{"compound": "NaEuAlNbO6", "space_group": "Cm", "method": "PBEsol with Hubbard-I f levels", "calculated Hubbard-I band gap, where it vanishes or is determined by a 4f level [eV]": 2.5}